- SnTiSr2O6 (I4/m), +1.6% strain along [100], no Poisson relaxation: GGA-PBEsol strain-induced change in total energy 2.689 meV per atom, σ (uniaxial, tension positive) 4.270 GPa